Computed values

formula; symmetry; system; method; result; expt.
MgAl2Si2O8; Cmce; -; a fit to the RPA's screening (on r2SCAN's bands); inverse screening length 1.49 Å⁻¹; -
RhIr₂Pt₄; R3̄m; -; DFT (r2SCAN); total magnetic moment per atom 0.00 μ_B/atom; -
PtGaSi; F4̄3m; -; DFT (r2SCAN); formation energy per atom -0.54 eV/atom; -
Cs₃Co₂NbN₄; P1̄; -; DFT (r2SCAN); formation energy per atom -0.39 eV/atom; -
Ta3V4Sn3C5; R3m; -; DFT (r2SCAN); B0 161 GPa; -
CsTh2P3; P-3m1; -; r2SCAN+rVV10; total magnetic moment per atom 0.00 μ_B/atom; -
HfTe₄; Cccm; -; hybrid DFT (HSE06); calculated E_gap 0.28 eV; -
α-LiFeO2-type lithium indium oxide; -; -; an optimally tuned hybrid (PBE-based, with a spin-orbit correction); offset of the lowest direct gap above the band gap, calculated with the optimally tuned hybrid 0.71 eV; -
Ti₃V₂As₃; P6₃/mcm; (101̄2)-oriented surface; r2SCAN+rVV10; work function φ 4.21 eV; -
Li₂Sr₃B₂₆; Pbam; -; DFT (r2SCAN); B0 153 GPa; -
Hf₂OsTl; P4/mmm; (103)-oriented surface; DFT (r2SCAN); work function φ 4.03 eV; -
V₄Ga₂C₃; P6₃/mmc; (0001)-oriented surface; DFT (r2SCAN); r2SCAN molecular adsorption energy of H₂O -0.46 eV; -
Sc₅Ni₂Sb; I4/mcm; -; DFT (r2SCAN); formation energy per atom -0.57 eV/atom; -
YAG (yttrium aluminum garnet); -; -; SCAN; theoretical density 4.58 g cm⁻³; density 4.56 g/cm³ (298 K, Ce-activated)
KSnCl₃ (potassium trichlorostannate); P2₁2₁2₁; -; r2SCAN+rVV10; B0 16 GPa; -
RbSbO3; Pn-3; -; r2SCAN+rVV10; "theoretical density 5.55 g cm⁻³; energy above the convex hull of competing phases -57 meV per atom; atomisation energy per atom 4.24 eV/atom"; -
Na₂HI; Cmcm; -; r2SCAN+rVV10; "G 11 GPa; modulus of elasticity in tension 27 GPa"; -
Mg15ZnS16; Cmm2; -; DFT (r2SCAN); "electron DOS mass 0.28 m0; valence-band DOS effective mass 5.66 m0; smallest splitting between the lowest and next conduction bands near the conduction band minimum 0.21 eV; smallest principal value of the conduction-band effective mass tensor 0.28 m0; electron effective mass in the heaviest direction 0.29 m0; magnitude of the exchange splitting of the conduction band edge 0.00 eV"; -
4H-gallium antimonide; P6₃mc; (101̄0)-oriented surface; DFT (r2SCAN); surface energy σ 0.61 J/m^2; -
Mg₃GeTe; Pmm2; -; r2SCAN+rVV10; atomic volume 26.4 A^3/atom; -
NiAg₂₇In₄; Pm3̄m; (111)-oriented surface, slab: large; BEEF-vdW, on RPBE's structures; "adsorption energy ΔE_H calculated with the BEEF-vdW functional -0.06 eV; adsorption energy ΔE_Cl calculated with the BEEF-vdW functional -1.17 eV; difference in adsorption energies ΔE_ads(H) − ΔE_ads(Cl) at the BEEF-vdW level 1.12 eV"; -
defect chalcopyrite cadmium indium telluride; -; (103)-oriented surface; r2SCAN+rVV10; surface energy σ 0.51 J/m^2; -
CaYNi₄Si₄; P4mm; (001)-oriented surface; DFT (r2SCAN); "r²SCAN adsorption energy of H -0.32 eV; r²SCAN adsorption energy of N -1.59 eV; E_ads(H) − E_ads(N) (r2SCAN) 1.27 eV"; -
ZrNi₄Cu; F4̄3m; -; r2SCAN, from the Fermi surface; ⟨ħω_p⟩ 3.81 eV; -